Computed values

1. ZnIn4As4S [R3m]: DFT-HSE06 volume per atom 26.9 Å3/atom
2. NiZr₂Si [#2]: PET-MAD-S 1.6 (machine-learned potential) volume per atom 17.5 Å3/atom